formula; space group; case; functional; remark; result
Fe2Ni9Pd; P4/mmm; -; r2SCAN; -; "plasma frequency 5.82 eV; rms Fermi velocity 4.61 ×10⁵ m/s; resistivity times mean free path 9.42 ×10⁻¹⁶ Ω m²; lowest plasma frequency 5.69 eV; highest plasma frequency 5.88 eV; resistivity times mean free path along best axis 8.68 ×10⁻¹⁶ Ω m²"
orthorhombic ZrGeTeSe3; Cmc21, No. 36; -; r2SCAN+rVV10; -; volume 27 Å³ per atom
monoclinic Y5SiTe5; C2/m, No. 12; -; r2SCAN+rVV10; -; "interband ε2 (3 eV) 8.5; interband ε2 (5 eV) 8.3"
Sr2CaIr; Pnma; -; r2SCAN; -; "width of hyperbolic range 0.00 eV; mean interband ε2 from 800 to 2500 nm 22"
trigonal CaCoRuO6; P312, No. 149; -; r2SCAN+U; -; formation energy -1.5 eV per atom
hexagonal LaPt3In3; P63/m, No. 176; -; r2SCAN; -; formation energy -0.8 eV per atom
monoclinic BiP5; P21/m, No. 11; -; r2SCAN; metallic, and in good metals electrons carry most of the heat; "bulk over shear modulus 1.49; longitudinal sound speed 4.42 km/s; transverse sound speed 2.63 km/s; mean sound speed 2.91 km/s; Debye temperature 308 K; minimum lattice thermal conductivity 0.68 W/(m K)"
hexagonal EuCuSb; P63/mmc, No. 194; 151Eu Mössbauer spectroscopy; r2SCAN; -; "isomer shift against EuF3 (Eu) -10.8 mm/s; quadrupole coupling (Eu) -1.79 mm/s; field gradient Vzz (Eu) -1.42 ×10²¹ V/m²; field gradient's asymmetry (Eu) 0.00"
monoclinic Cs2(OH)F; P21/m, No. 11; -; r2SCAN; -; "electron density of states mass 0.43 m_e; effective density of conduction states at 300 K 7e+18 per cm³; distance to the next conduction band 0.47 eV; hole mass 9.1 m_e; hole density of states mass 13 m_e; effective density of valence states at 300 K 1.1e+21 per cm³"
triclinic C18H26; P-1, No. 2; -; r2SCAN+rVV10; -; "hole mass (at 17° from the normal to the ab plane) 1.6 m_e; hole mass (at 21° from [1−1−1]) 2.3 m_e; hole mass (at 9° from a) 10 m_e"
Cu2ZrGe; Cmcm; -; r2SCAN; -; "mean Bader basin volume (Cu) 14.2 Å³; mean Bader basin volume (Zr) 14.3 Å³; mean Bader basin volume (Ge) 17.8 Å³"
orthorhombic HgSO4 (mercuric sulfate); Pmn21, No. 31; -; r2SCAN; -; "electrons per atom (filled shells, Hg 5d) 9.9; band centre from the valence band top (filled shells, Hg 5d) -4.57 eV; electrons per atom (filled shells, S 3p) 1.2; band centre from the valence band top (filled shells, S 3p) -6.33 eV; electrons per atom (filled shells, O 2p) 4.9; band centre from the valence band top (filled shells, O 2p) -3.22 eV"